Computed values

low quartz SiO2(10-10) with 7.6 vicinal silanols per square nanometre, etch step (*O)SiF3 + HCl(g) → *OH + SiClF3(g) (HCl breaking the last Si-O back bond; once the site has reacted with 2 HF), 1.31 nm² cell by transition-state theory on HSE06-D3(BJ)//r2SCAN+rVV10 with a CCSD(T) cluster correction (remark: r2SCAN+rVV10 missed its lab check on barriers; a higher saddle may lie on the way) → log10 of the rate of crossing the barrier in s⁻¹ (from the gas at 1 Torr, per free site, 25 °C) -19.9, log10 of the rate of crossing the barrier in s⁻¹ (from the gas at 1 Torr, per free site, 250 °C) -10.6, log10 of the rate of crossing the barrier in s⁻¹ (from the gas at 1 Torr, per free site, 600 °C) -5.6, log10 of the rate constant of crossing the barrier in s⁻¹ (from the adsorbed state, 25 °C) -15.6, log10 of the rate constant of crossing the barrier in s⁻¹ (from the adsorbed state, 250 °C) -3.8, log10 of the rate constant of crossing the barrier in s⁻¹ (from the adsorbed state, 600 °C) 2.4
H-Ge(111) surface with each top Ge atom singly terminated, etch step (*Ge)GeF3 + H2O(g) → *GeH + GeF3(OH)(g) (H2O breaking the last Ge-Ge back bond), 1.25 nm² cell by transition-state theory on HSE06-D3(BJ)//r2SCAN+rVV10 (remark: r2SCAN+rVV10 missed its lab check on barriers) → log10 of the rate of crossing the barrier in s⁻¹ (from the gas at 1 Torr, per free site, 25 °C) -30.7, log10 of the rate of crossing the barrier in s⁻¹ (from the gas at 1 Torr, per free site, 250 °C) -16.5, log10 of the rate of crossing the barrier in s⁻¹ (from the gas at 1 Torr, per free site, 600 °C) -8.8, log10 of the rate constant of crossing the barrier in s⁻¹ (from the adsorbed state, 25 °C) -24.4, log10 of the rate constant of crossing the barrier in s⁻¹ (from the adsorbed state, 250 °C) -8.8
clean cation-polar (A) GaAs(111)-2×2 surface, reaction Al(CH3)3(g) → Al(CH3)2* + CH3* (dissociative adsorption; Al(CH3)2 goes to the As atom and CH3 to the Ga atom) at two bonded surface atoms (bare Ga and bare As), 1.66 nm² cell by transition-state theory on RPBE//r2SCAN+rVV10 (remark: r2SCAN+rVV10 missed its lab check on barriers) → log10 of the rate of crossing the barrier in s⁻¹ (from the gas at 1 Torr, per free site, 400 °C) -4.6, log10 of the rate of crossing the barrier in s⁻¹ (from the gas at 1 Torr, per free site, 550 °C) -3.9, log10 of the rate of crossing the barrier in s⁻¹ (from the gas at 1 Torr, per free site, 700 °C) -3.3